DFT results

Calculations on ilmenite-type ZnSiO₃ in R3̄ (-2.25% strain along [11̄00], no Poisson relaxation) with optB88-vdW yield a computed band gap Eg of 4.20 eV.
With HSE, we obtain for Ba₂InAuAs₂ in P6̄m2 (fixed Ba₂AgAuAs₂ cell) a computed band gap Eg of 0.00 eV.
Calculations on InAlGa2TeSe3 in Cm (+1.6% biaxial strain in the (100) plane) with HSE06+D3(BJ) yield a computed band gap Eg of 1.12 eV.
With GAM, we obtain for BaLaPd₂ in P4/mmm a computed band gap Eg of 0.00 eV.
With PBEsol+D3(BJ), we obtain for GaInAsBi in P3m1 (on the lattice of GaInAsSb) a computed band gap Eg of 0.00 eV.
With HSEsol, we obtain for Zr₆Ta₃IrRh₂ in Cmmm a computed band gap Eg of 0.00 eV.
With r2SCAN+SOC, we obtain for SrCa3Li2 in P4mm a computed band gap Eg of 0.00 eV.
With HSE, we obtain for Na₂AgTiF₇ in Cm a computed band gap Eg of 4.16 eV.
With HSE12, we obtain for Sn₃PtS₆Se₂ in P3m1 (-1.2% strain applied along the [112̄0] axis) a computed band gap Eg of 1.23 eV.
With evGW0@r2SCAN, we obtain for Ag₂SnCdCl₆ in R3 a computed band gap Eg of 4.52 eV.
With HSE, we obtain for Rb₂CrF₅ in P4/mmm a computed band gap Eg of 5.13 eV.
Calculations on CoPt₅ in P6̄2m with r²SCAN yield a computed band gap Eg of 0.00 eV.
With v2-sregTM, we obtain for Zr₂Fe₂Al in Immm (-1.5% strain applied along the [100] axis) a computed band gap Eg of 0.00 eV.
Calculations on VNiGa in I4mm (fixed VRuGa cell) with DFT-LDA yield a computed band gap Eg of 0.00 eV.
With HSE06+D3(BJ), we obtain for Ti₂SnAsTe₂ in P4̄m2 a computed band gap Eg of 0.00 eV.
Calculations on Ba₂Pt₃ in P3̄m1 with HSE yield a computed band gap Eg of 0.00 eV.